DFT results

BaSn3O4 (P-62c) was studied in TASK, where its hole mass (harmonic mean over directions) equals 0.888 m_e. CaOsPtSi2 (I-4m2, No. 119) was studied in DFT (LDA), where its volume equals 16.3 Å³/atom. SrPt4O8 (R-3m) was studied in CHGNet 0.3.0 (machine-learned potential), where its volume equals 15.6 Å³/atom. C14H8Se2 (P21/c) (+2% biaxial strain in the (100) plane, other dimensions held) was studied in r2SCAN+rVV10, where its electron effective mass equals 2.21 m_e. Within PBEsol+D3, C2MgN2Se2 (P21/c) (at 3 GPa) is found to have a theoretical band gap of 2.87 eV. Within DFT-r2SCAN, Zr3Pt (Cmcm, No. 63) is found to have a density of states within about 0.2 eV of the Fermi level of 0.994 states/eV per atom, a shear modulus (Hill average) of 35.37 GPa, a Young's modulus (Hill average) of 96.01 GPa, a Poisson's ratio (Hill average) of 0.357, a longitudinal speed of sound in a polycrystal of 4.177 km/s and a transverse speed of sound in a polycrystal of 1.969 km/s. Within DFT-r2SCAN, NiTl2F6 (P-3m1, No. 164) is found to have a density of 7.394 g/cm³, a mean distance to the nearest neighbour of 2.031 Å, a lattice constant a of 5.689 Å, a lattice constant c of 4.659 Å and a mean distance from the Ni site to its 6 nearest neighbours of 1.804 Å. Within DFT-PBEsol, kyanite (Al2SiO5) (P-1) is found to have an electron effective mass of 0.40 m_e.